Calculated properties

1. iron monoboride (#63): PET-OMat-S (machine-learned potential) softest optical mode frequency at q = 0 (negative if unstable) 246.0 cm-1
2. TlMgRhI6 (#149): revPBE0 softest optical mode frequency at q = 0 (negative if unstable) 15.67 cm-1
3. SnPbGe2 (#26), ε_biax = -0.8% in the (001) plane: r2SCAN softest optical mode frequency at q = 0 (negative if unstable) 28.23 cm-1
4. Ti2PtNiGe2 (#160), ε_[0001] = -1%, uniaxial: r2SCAN softest optical mode frequency at q = 0 (negative if unstable) 110.7 cm-1, orientationally averaged electronic relative permittivity εr,∞ 19.10, isotropically averaged refractive index n(λ → ∞) 4.370
5. V2SiO5 (I41/amd), -4.5% uniaxial strain along [001], other dimensions held: PBEsol softest optical mode frequency at q = 0 (negative if unstable) 64.65 cm-1
6. CsAgAsCl6 (#5), ε_[001] = +1%, uniaxial: r2SCAN softest optical mode frequency at q = 0 (negative if unstable) 24.70 cm-1
7. WCo3Al2 (#123): EAM (force field) (remark: doubtful: it relaxed to a cell whose proportions differ from the given one's by over 8%) softest optical mode frequency at q = 0 (negative if unstable) 85.86 cm-1
8. HfZr2 (#191), ε_biax = -1.5% in the (0001) plane: HSE06 softest optical mode frequency at q = 0 (negative if unstable) 118.4 cm-1
9. SnBrI3 (P21), at 2 GPa: HSE06+D3(BJ) (remark: doubtful) softest optical mode frequency at q = 0 (negative if unstable) 17.13 cm-1
10. ilmenite-type LiNbO3 (R-3), +1% biaxial strain in the (0001) plane: r2SCAN+D3(BJ)-ATM softest optical mode frequency at q = 0 (negative if unstable) 174.3 cm-1, orientationally averaged electronic relative permittivity εr,∞ 4.175, isotropically averaged refractive index n(λ → ∞) 2.043, birefringence (ne − no) -0.393 [experiment: unstrained LiNbO3 (R3c): electronic permittivity 4.5 (single crystal, at 1060 nm, square of refractive index at 1.06 um), size of the birefringence 0.0919 (single crystal, at 600 nm); unstrained LiNbO3 (trigonal, R3c): refractive index 2.286 (at 633 nm)]
11. Rb2CdF4 (I4/mmm): WC softest optical mode frequency at q = 0 (negative if unstable) 44.85 cm-1
12. Co2TaSi3 (#115): optB86b-vdW softest optical mode frequency at q = 0 (negative if unstable) 170.9 cm-1
13. Mg5OSe4 (I-4m2): HSE06 softest optical mode frequency at q = 0 (negative if unstable) 50.31 cm-1
14. antiperovskite Co3PdN: PBEsol softest optical mode frequency at q = 0 (negative if unstable) 110.7 cm-1
15. Mg2CoZn2In (C2/m): PBEsol softest optical mode frequency at q = 0 (negative if unstable) 47.34 cm-1
16. BaZnTe2O7 (#40), under 5 GPa: r2SCAN softest optical mode frequency at q = 0 (negative if unstable) 64.81 cm-1, orientationally averaged electronic relative permittivity εr,∞ 4.082, isotropically averaged refractive index n(λ → ∞) 2.020
17. BeGeN2 (I-42d): SevenNet-0 (machine-learned potential) softest optical mode frequency at q = 0 (negative if unstable) 233.7 cm-1
18. Ti2PtAl3 (#166): HSE06 softest optical mode frequency at q = 0 (negative if unstable) 86.37 cm-1
19. Y2ZnAl (#44): PET-OMAD-S (machine-learned potential) softest optical mode frequency at q = 0 (negative if unstable) 87.45 cm-1
20. VGe (P213), on the lattice of RuGe: PBEsol softest optical mode frequency at q = 0 (negative if unstable) 121.7 cm-1
21. Co3Si (Pm-3m), +1.5% biaxial strain in the (111) plane, other dimensions held: HISS softest optical mode frequency at q = 0 (negative if unstable) 174.8 cm-1
22. KP3 (#140): r2SCAN softest optical mode frequency at q = 0 (negative if unstable) 26.46 cm-1, orientationally averaged electronic relative permittivity εr,∞ 5.134, isotropically averaged refractive index n(λ → ∞) 2.266
23. NbSi2 (Cmcm), +1.2% biaxial strain in the (001) plane: r2SCAN softest optical mode frequency at q = 0 (negative if unstable) 102.6 cm-1
24. K2PbZnF6 (#225): r2SCAN softest optical mode frequency at q = 0 (negative if unstable) -97.54 cm-1, orientationally averaged electronic relative permittivity εr,∞ 2.438, isotropically averaged refractive index n(λ → ∞) 1.562, birefringence (ne − no) 0.000
25. CaAg2In (Fm-3m): LDA softest optical mode frequency at q = 0 (negative if unstable) 74.23 cm-1
26. MgYZn2Ga (#119), keeping the MgYZn2Pb lattice: PBEsol softest optical mode frequency at q = 0 (negative if unstable) 66.30 cm-1
27. NiTa7 (#123), keeping the TiTa7 lattice: PET-OMat-S (machine-learned potential) softest optical mode frequency at q = 0 (negative if unstable) 89.39 cm-1
28. SrYAgS3 (#63): PBEsol softest optical mode frequency at q = 0 (negative if unstable) 48.09 cm-1, orientationally averaged electronic relative permittivity εr,∞ 6.768, isotropically averaged refractive index n(λ → ∞) 2.601
29. VPbO2 (#166): PBEsol softest optical mode frequency at q = 0 (negative if unstable) 31.11 cm-1
30. ZrTiPd (#129): EAM (force field) (remark: doubtful: it relaxed to a cell whose proportions differ from the given one's by over 8%) softest optical mode frequency at q = 0 (negative if unstable) 87.72 cm-1
31. calcium thioaluminate (#166): vdW-DF3-opt2 softest optical mode frequency at q = 0 (negative if unstable) 56.48 cm-1
32. chalcopyrite magnesium silicon nitride: PBEsol softest optical mode frequency at q = 0 (negative if unstable) 289.9 cm-1